Computed values

r2SCAN-D4/SMD//B3LYP-D4 run on reaction H2O2 + [Ga(OH)3(NH2)]⁻ = NH3 + [Ga(OH)3(OOH)]⁻ (aqueous, as written), 1 M undissociated species in pure water, implicit solvent only (remark: checked against only a few measurements) finished: free-energy change ΔG from reactants to products at 25 °C = -51.4 kJ/mol
r2SCAN with a full core hole run on InGaZnO4 (amorphous), O atom (neighbours Ga at 1.84 Å (which has 5 O), Zn at 1.97 Å (4 O), In at 2.10 Å (4 O)), quenched, defect-free, sample ID 6, 1 eV broadening applied, energy calibrant: measured ZnO peak (remark: not checked against measurements; a learned potential made the glass) finished: O K-edge σ_abs at peak 1 of 3 = 0.91 Mb, O K-edge XANES peak height (absolute cross section, 2nd of 3 peaks) = 0.79 Mb, O K-edge XANES peak cross-section (peak 3 of 3) = 0.48 Mb
r2SCAN+rVV10 run on CF4 on an amorphous Al2O3 film surface with [OH] = 7.2 nm⁻², adsorbed as the whole molecule, 0.90 per square nanometre (remark: one small patch, and a learned potential made the glass; the surface is metastable, as it has a lower form; a bond of the surface opens) finished: substrate deformation energy E_def,sub = 0.00 eV, ΔE_def of the adsorbate = 0.01 eV, interaction term of the adsorption energy, with adsorbate and surface in their deformed geometries = -0.42 eV, nonlocal dispersion contribution to the adsorption energy = -0.22 eV, adsorption-induced change in zero-point energy = 0.02 eV, largest harmonic wavenumber of the adsorbed species = 1267 cm-1
rev-vdW-DF2 run on dissociation of adsorbed CH3C(CH3)NH into adsorbed CH3C(CH3)N and H on Mo(321) (remark: this method missed its lab check) finished: E_a from the adsorbed reactant = 0.82 eV, energy of the activated complex relative to the reactant in the gas phase = -1.55 eV
r2SCAN+rVV10 run on a free-standing (001) film of 6 cation layers cut from monoclinic (P21/c) ZrO2, with 1 × (3 O replaced by 2 N) on each face per 27 Å² cell (remark: not checked against measurements) finished: mean d(M–N_4c) at the surface = 2.21 Å, mean Bader charge of 4-coordinate nitrogen at the surface = -1.73 e, mean d(M–O_2c) at the surface = 2.04 Å, mean Bader charge of 2-coordinate oxygen at the surface = -1.30 e
r2SCAN+rVV10 run on bare copper(111), reaction HfCp(NMe2)3 → Hf(C5H5)(NMe2)2* + NMe2* (HfCp(NMe2)3 = (cyclopentadienyl)tris(dimethylamido)hafnium) at a full inhibitor layer of 1,2,4-triazole (bound by triazole → C2H2N3* + ½ H2; 5.4 per nm²), 1.48 nm² supercell (remark: an unconfirmed saddle; the inhibitors move aside, over an unknown barrier) finished: partial charge of the reacting Cu atom at the transition state from Bader analysis = 0.26 e, partial charge of the reacting Hf atom at the transition state from Bader analysis = 2.38 e, partial charge of the reacting N atom at the transition state from Bader analysis = -1.14 e
DFT (LDA) run on P21/c Hf0.25Zr0.75O2 with 3.12% of the cations replaced by Ca, charge-balanced by O vacancies at 1.56% site concentration, fully relaxed, single Zr24Hf7CaO63 SQS finished: average clamped static dielectric constant = 18.7, smallest eigenvalue of the static ε_r tensor at zero strain change = 15.5, intermediate principal static dielectric constant (strain-clamped) = 19.6, ε_max^S (static, largest principal value) = 21.2
DFT-r2SCAN run on P42/nmc tetragonal HfO2:(La,F), La on 3.12% of cation sites, F on 1.56% of anion sites, fully relaxed, single Hf31LaO63F SQS (remark: the same calculation in r2SCAN+rVV10 missed its lab check) finished: energy relative to the polar orthorhombic Pca2_1 phase = 70.3 meV per formula unit
DFT-r2SCAN run on silicon [Fd-3m], ordered alloy formed by replacing 1 out of every 16 Si atoms with B, charge-neutral Si15B cell with F-43m symmetry, under [111] uniaxial tensile stress, remaining stresses zero finished: ΔV/V_0 at 1% tensile strain = 0.6 %, ΔV/V_0 at 2.5% tensile strain = 1.4 %, ΔV/V_0 at 5% tensile strain = 2.9 %, ΔV/V_0 at 7.5% tensile strain = 4.6 %, ΔV/V_0 at 10% tensile strain = 6.3 %, ΔV/V_0 at 12.5% tensile strain = 8.4 %
LAK + Boltzmann transport with a constant mean free path run on C15 NaPt2, DFT-r2SCAN optimised crystal structure (remark: the same calculation in r2SCAN missed its lab check) finished: low-field Hall coefficient R_0 at T = 295 K = 1.80 ×10⁻¹⁰ m³/C
rev-vdW-DF2 run on the reaction Ti(CH3CH(CH3)O)2(NH2)* → Ti(CH3CH(CH3)O)2* + NH2* on N/Ti-terminated TiN(100) (remark: this method missed its lab check) finished: E_a from the adsorbed reactant = 1.30 eV
DFT-PBEsol run on (Be, F) co-doped anatase TiO2 (1 Be_Ti + 2 F_O in 16 f.u.), energetically preferred among sampled configurations, mechanically free, P1 structure, axes a ≤ b of the anatase parent cell (remark: not checked against measurements; includes local shifts around the defects) finished: mean polar displacement Δ_Ti along a = 0.002 Å, average polar shift of Ti in the b direction = 0.010 Å, site-averaged Ti polar displacement δ_c = 0.010 Å
LAK run on interstitial H in a stack of amorphous Ta2O5 between TiN(001) electrodes, 5.7 Å from the electrode's outer plane at interface 1, in the amorphous Ta2O5, 8.6×10¹³ per cm² (remark: one site in one model) finished: Bader electron transfer from the defect to the electrode = -0.26, Bader charge of the H atom = -0.44 e
ωB97M-V//ωB97X-D3(BJ) run on the gas-phase dissociative electron attachment e⁻ + InMe2I → InMe2⁻ + I (remark: not checked against measurements) finished: reaction threshold energy from thermochemistry at 0 K = 1.90 eV
r2SCAN+rVV10 run on amorphous HfO2 with 6.7 F per nm², reaction Hf* + 4 F* + 4 SiBr4(g) → Hf vacancy + HfBr4(g) + 4 SiFBr3(g) at a top Hf atom (originally bonded to 5 F and 1 O), 1.19 nm² cell (remark: this method missed its lab check on which materials etch; one patch of a glass that a learned potential made; the surface is metastable, as it has a lower form) finished: energy change of the overall reaction per etched atom = 2.88 eV
DFT-HSE06 run on free-standing 2H-MoS2 monolayer containing O_S next to V_S in the opposite S sublayer (remark: a charge is only barely stable) finished: most stable charge state for E_F at midgap = 0.00 e, most positive thermodynamically stable charge = 1 e, lowest stable charge state = -1 e
harmonic transition-state theory on optB88-vdW//rev-vdW-DF2 run on elementary step MoOI2* + * → MoOI* + I* on tetragonal MoSi2(112) with Si termination (remark: the same calculation in rev-vdW-DF2 missed its lab check on barriers; the surface itself rearranges; no saddle, as the path falls straight to the products) finished: log₁₀ of the forward rate constant k_f (s⁻¹) at 200 °C = 13.0, log₁₀ of the forward rate constant k_f (s⁻¹) at 300 °C = 13.1, log₁₀ of the forward rate constant k_f (s⁻¹) at 400 °C = 13.1, log10 of the reverse rate constant in s⁻¹ at 300 °C, per site at unit coverages = 8.8
rev-vdW-DF2//r2SCAN+rVV10 run on a-SiO2 slab with 4.1 surface OH per nm², HfCl4 adsorbed on a full inhibitor layer of dichlorodimethylsilane (bound by SiMe2Cl2 + H* → SiC2H6Cl* + HCl; 2.8 per nm²), 1.45 nm² supercell (remark: not checked against measurements; one patch of a glass that a learned potential made; the slab has a lower form) finished: adsorption energy for molecular (undissociated) adsorption, negative if favourable = -0.37 eV
HSE06 (partly with r2SCAN force constants) + T-matrix and Boltzmann transport run on 4H-SiC [P63mc], Bi on C's site, 4H polytype, hexagonal (h) C site, charge +1, no free-carrier scattering, 1e20 defects/cm³ (remark: the same calculation in r2SCAN missed its lab check on dopants that give free carriers; the defect's scattering is probably a little low; from a small supercell, whose images affect the defect strongly) finished: mean defect scattering rate of 2 THz phonons = 10 ns⁻¹, mean defect scattering rate of 3 THz phonons = 970 ns⁻¹, mean defect scattering rate of 4 THz phonons = 150 ns⁻¹, mean defect scattering rate of 6 THz phonons = 51 ns⁻¹, mean defect scattering rate of 8 THz phonons = 120 ns⁻¹, mean defect scattering rate of 12 THz phonons = 120 ns⁻¹
ωB97X-D3(BJ) (ωB97X-V for some structures) run on the gas-phase reaction MoOF4 + Si(NH2)4 → Mo(OSi(NH2)3)(NH2)F4, second reactant: a molecular model of an amino group; surface modeled: silicon nitride finished: ΔS‡ (298 K, 1 bar, singlet path, vs. separated reactants) = -173.0 J/(mol K), ZPE correction to the singlet barrier height measured from the isolated reactants = 5.5 kJ/mol
HSE06//r2SCAN+rVV10 run on H-terminated Si0.5Ge0.5(100)-(2×1) (one H per dimer atom) after adsorption of 6.5 O atoms/nm², reaction 1/2 O2(g) → O(surface), 1.23 nm² surface cell (remark: r2SCAN+rVV10 missed its lab check on metals; a rebuilt layer, which a real surface needn't reach; one random arrangement of the alloy) finished: integral reaction energy at this coverage, averaged from zero coverage = -3.64 eV, ΔE_r averaged over the coverage interval starting at 3.3 nm⁻² and ending at this coverage = -3.63 eV
PBE0-D3(BJ) run on gaseous Ca(nacnac)2, nacnac: N,N'-dimethyl-2,4-pentanediiminato finished: molecular dipole moment = 0.01 D, HOMO level = -4.98 eV, calculated frontier orbital energy gap = 4.46 eV, ZPE correction to the electronic energy = 1010.2 kJ/mol, S° at T = 298 K = 680 J/(mol K), harmonic IR peak position of the most intense band = 1544 cm-1
DFT-r2SCAN run on amorphous Ga2O3, Ga atom (bonded to 6 O; 4.00 Å from the defect) at an O vacancy (charge 0; the missing O was bonded to 3 Ga; nearest metals Ga at 1.4 Å, Ga at 1.5 Å, Ga at 2.3 Å, Ga at 3.2 Å and Ga at 3.6 Å) (remark: not checked against measurements; a learned potential made the glass; with the core hole its sign may differ) finished: ΔE_B(Ga 1s, initial state) with respect to the pristine-film Ga average = -0.71 eV, initial-state Ga 1s core-level shift (CLS) from the same atom's binding energy in the pristine structure = -0.36 eV
ωB97M-V//ωB97X-D3(BJ) run on gaseous VO(NH2), name: amidooxovanadium (remark: the singlet is spin-contaminated, so the true gap is probably about twice this) finished: S–T gap E_singlet − E_triplet (without ZPVE) = 0.39 eV